Calculated properties

Rb2BaO2 (P-3m1) by r2SCAN+rVV10 → energy above the convex hull 48 meV/atom, cohesive energy (E_coh) 3.68 eV atom⁻¹, theoretical density 4.67 g/cm3
Zr2Al3 (Fdd2) by r2SCAN → elastic constant C44 77.7 GPa, elastic constant C55 84.7 GPa, elastic constant C66 55.4 GPa
Hf4Ti2In3 (C2/m) by r2SCAN → magnetic moment per atom 0.0 μ_B/atom
C14H10Cl2N2 (P21/c) by r2SCAN+rVV10 → density-of-states mass of conduction electrons 4.7 m₀, NC (300 K) 2.6e+20 cm⁻³, E_CB2 − E_CB1 0.00 eV, mh 4.1 m₀, mh* (DOS) 5.5 m₀, VB effective density of states at 300 K 3.2e+20 cm⁻³